Simulation summary

Compound; Symmetry; System; Method; Remark; Result
tetragonal cesium azide; -; hole carriers; r2SCAN + spin-orbit coupling; The holes are so heavy that they may hop rather than move in bands, which the calculation assumes; "thermoelectric power at 900 K and a carrier density of 1e+18 cm⁻³ 899 μV/K; thermoelectric power at 900 K and a carrier density of 1e+19 cm⁻³ 700 μV/K; thermoelectric power at 900 K and a carrier density of 1e+20 cm⁻³ 502 μV/K; thermoelectric power at 900 K and a carrier density of 1e+21 cm⁻³ 304 μV/K"
Ag2As3; C2/m; holes; HSE06 + spin-orbit coupling; -; "thermoelectric power at 900 K and a carrier density of 1e+18 cm⁻³ -54 μV/K; thermoelectric power at 900 K and a carrier density of 1e+19 cm⁻³ 443 μV/K; thermoelectric power at 900 K and a carrier density of 1e+20 cm⁻³ 311 μV/K; thermoelectric power at 900 K and a carrier density of 1e+21 cm⁻³ 123 μV/K"
monoclinic SnV4O12; #5; negative charge carriers (e⁻); r2SCAN + spin-orbit coupling; The electrons are so heavy that they may hop rather than move in bands, which the calculation assumes; "thermoelectric power at 900 K and a carrier density of 1e+18 cm⁻³ -824 μV/K; thermoelectric power at 900 K and a carrier density of 1e+19 cm⁻³ -626 μV/K; thermoelectric power at 900 K and a carrier density of 1e+20 cm⁻³ -427 μV/K; thermoelectric power at 900 K and a carrier density of 1e+21 cm⁻³ -229 μV/K"
BaMg2Si2O7; C2/c; holes; r2SCAN + spin-orbit coupling; The holes are so heavy that they may hop rather than move in bands, which the calculation assumes; "thermoelectric power at 900 K and a carrier density of 1e+18 cm⁻³ 849 μV/K; thermoelectric power at 900 K and a carrier density of 1e+19 cm⁻³ 650 μV/K; thermoelectric power at 900 K and a carrier density of 1e+20 cm⁻³ 452 μV/K; thermoelectric power at 900 K and a carrier density of 1e+21 cm⁻³ 255 μV/K"
TlTbTe2; R-3m; holes; r2SCAN + spin-orbit coupling; The undoped crystal's own electrons and holes change the coefficient by 10 μV/K or more up to 10¹⁸ per cm³ at 900 K, and the second set's often at heavier doping and lower temperature too. Those values hang on the gap, and on giving electrons and holes the same relaxation time. r2SCAN usually makes a gap too narrow. In the DFT code and without spin-orbit coupling, HSE06 gives these bands a gap of 0.94 eV; "thermoelectric power at 900 K and a carrier density of 1e+18 cm⁻³ 215 μV/K; thermoelectric power at 900 K and a carrier density of 1e+19 cm⁻³ 240 μV/K; thermoelectric power at 900 K and a carrier density of 1e+20 cm⁻³ 100 μV/K"
CsYZnSe3; Cmcm; holes; HSE06 + spin-orbit coupling; -; "thermoelectric power at 900 K and a carrier density of 1e+18 cm⁻³ 652 μV/K; thermoelectric power at 900 K and a carrier density of 1e+19 cm⁻³ 455 μV/K; thermoelectric power at 900 K and a carrier density of 1e+20 cm⁻³ 263 μV/K; thermoelectric power at 900 K and a carrier density of 1e+21 cm⁻³ 105 μV/K"
orthorhombic ordered BiTe0.5S2.5; #63; negative charge carriers (e⁻); HSE06 + spin-orbit coupling; -; "thermoelectric power at 900 K and a carrier density of 1e+18 cm⁻³ -274 μV/K; thermoelectric power at 900 K and a carrier density of 1e+19 cm⁻³ -332 μV/K; thermoelectric power at 900 K and a carrier density of 1e+20 cm⁻³ -179 μV/K; thermoelectric power at 900 K and a carrier density of 1e+21 cm⁻³ -28 μV/K"
K-dawsonite (potassium aluminum carbonate hydroxide); -; negative charge carriers (e⁻); HSE06 + spin-orbit coupling; -; "thermoelectric power at 900 K and a carrier density of 1e+18 cm⁻³ -585 μV/K; thermoelectric power at 900 K and a carrier density of 1e+19 cm⁻³ -388 μV/K; thermoelectric power at 900 K and a carrier density of 1e+20 cm⁻³ -205 μV/K; thermoelectric power at 900 K and a carrier density of 1e+21 cm⁻³ -84 μV/K"
orthorhombic Hf(SO4)2 (hafnium sulfate); #62; hole carriers; HSE06 + spin-orbit coupling; The holes are so heavy that they may hop rather than move in bands, which the calculation assumes; "thermoelectric power at 900 K and a carrier density of 1e+18 cm⁻³ 864 μV/K; thermoelectric power at 900 K and a carrier density of 1e+19 cm⁻³ 666 μV/K; thermoelectric power at 900 K and a carrier density of 1e+20 cm⁻³ 467 μV/K; thermoelectric power at 900 K and a carrier density of 1e+21 cm⁻³ 269 μV/K"
orthorhombic YScO3 (yttrium scandate); #73; negative charge carriers (e⁻); r2SCAN + spin-orbit coupling; -; "thermoelectric power at 900 K and a carrier density of 1e+18 cm⁻³ -664 μV/K; thermoelectric power at 900 K and a carrier density of 1e+19 cm⁻³ -467 μV/K; thermoelectric power at 900 K and a carrier density of 1e+20 cm⁻³ -276 μV/K; thermoelectric power at 900 K and a carrier density of 1e+21 cm⁻³ -123 μV/K"
trigonal ordered Cd0.25Zn0.75O; #156; hole carriers; r2SCAN + spin-orbit coupling; The undoped crystal's own electrons and holes change the coefficient by 10 μV/K or more up to 10¹⁸ per cm³ at 600 K and up to 10¹⁹ at 900 K, and the second set's often at heavier doping and lower temperature too. Those values, of which some even have their sign reversed, hang on the gap, and on giving electrons and holes the same relaxation time. r2SCAN usually makes a gap too narrow. HSE06 gives these bands a gap of 1.70 eV; "thermoelectric power at 900 K and a carrier density of 1e+18 cm⁻³ -262 μV/K; thermoelectric power at 900 K and a carrier density of 1e+19 cm⁻³ 171 μV/K; thermoelectric power at 900 K and a carrier density of 1e+20 cm⁻³ 379 μV/K; thermoelectric power at 900 K and a carrier density of 1e+21 cm⁻³ 196 μV/K"
monoclinic La4N2Se3; #15; negative charge carriers (e⁻); r2SCAN + spin-orbit coupling; -; "thermoelectric power at 900 K and a carrier density of 1e+18 cm⁻³ -675 μV/K; thermoelectric power at 900 K and a carrier density of 1e+19 cm⁻³ -476 μV/K; thermoelectric power at 900 K and a carrier density of 1e+20 cm⁻³ -278 μV/K; thermoelectric power at 900 K and a carrier density of 1e+21 cm⁻³ -89 μV/K"
rhombohedral ZnTiO3 (zinc metatitanate); #167; negative charge carriers (e⁻); r2SCAN + spin-orbit coupling; -; "thermoelectric power at 900 K and a carrier density of 1e+18 cm⁻³ -827 μV/K; thermoelectric power at 900 K and a carrier density of 1e+19 cm⁻³ -628 μV/K; thermoelectric power at 900 K and a carrier density of 1e+20 cm⁻³ -430 μV/K; thermoelectric power at 900 K and a carrier density of 1e+21 cm⁻³ -233 μV/K"
triclinic SbSeS5; #1; hole carriers; HSE06 + spin-orbit coupling; -; "thermoelectric power at 900 K and a carrier density of 1e+18 cm⁻³ 761 μV/K; thermoelectric power at 900 K and a carrier density of 1e+19 cm⁻³ 562 μV/K; thermoelectric power at 900 K and a carrier density of 1e+20 cm⁻³ 364 μV/K; thermoelectric power at 900 K and a carrier density of 1e+21 cm⁻³ 165 μV/K"
tetragonal ordered BeGe0.5Si0.5As2; #82; negative charge carriers (e⁻); HSE06 + spin-orbit coupling; -; "thermoelectric power at 900 K and a carrier density of 1e+18 cm⁻³ -522 μV/K; thermoelectric power at 900 K and a carrier density of 1e+19 cm⁻³ -330 μV/K; thermoelectric power at 900 K and a carrier density of 1e+20 cm⁻³ -172 μV/K"
rhombohedral LiDyS2; #166; negative charge carriers (e⁻); HSE06; -; "thermoelectric power at 900 K and a carrier density of 1e+18 cm⁻³ -653 μV/K; thermoelectric power at 900 K and a carrier density of 1e+19 cm⁻³ -455 μV/K; thermoelectric power at 900 K and a carrier density of 1e+20 cm⁻³ -261 μV/K; thermoelectric power at 900 K and a carrier density of 1e+21 cm⁻³ -100 μV/K"